Calculated properties

Compound; System; Theory; Remark; Infrared intensity per cell of a single line as high as the gain peak [km/mol]
low-cristobalite SiO2(101) (single-silanol coverage: 4.9 nm⁻²); gain peak (mostly the O-H stretch of hydrogen-bonded OH bonded to Si) in the infrared difference spectrum (after less before, reacting groups only, field normal to the surface, 20 cm-1 line width) of the step O-MoCl3(OH)* + H2O → O-MoCl2(OH)2* + HCl (earlier: MoCl5 binds at O-H and loses Cl as HCl, then H2O replaces the grafted group's Cl with OH, releasing HCl), 1.6 nm² cell; r²SCAN+rVV10; "not checked against measurements; the product may have lower forms"; 170
bare Si(001)-2×1; gain peak (mostly the antisymmetric stretch of H bonded to Ge and Si) in the infrared difference spectrum (after less before, reacting groups only, field normal to the surface, 20 cm-1 line width) of the step Ge2H6(g) → Ge2H5* + H* (at neighbouring atoms of two dimers in one row (bare Si and bare Ge)), 2.4 nm² cell; r²SCAN+rVV10; "not checked against measurements; the product may have lower forms"; 200